{"compound": "monoclinic HfO₂", "method": "LDA", "remark": "doubtful: it includes the strain energy of another functional's geometry", "total energy relative to the CaF₂-type structure [meV per atom]": -59.55}
{"compound": "anatase-type ZrO2", "space_group": "I41/amd", "method": "GGA-PBEsol", "total energy relative to the CaF₂-type structure [meV per atom]": 6.32}